1. monoclinic SrTl2P2O6 (space group C2/m): r2SCAN electrons per atom (filled shells, Tl 6s) 1.9, band centre from the valence band top (filled shells, Tl 6s) -3.10 eV, electrons per atom (filled shells, Tl 6p) 0.5, band centre from the valence band top (filled shells, Tl 6p) -2.96 eV, electrons per atom (filled shells, P 3p) 1.5, band centre from the valence band top (filled shells, P 3p) -5.27 eV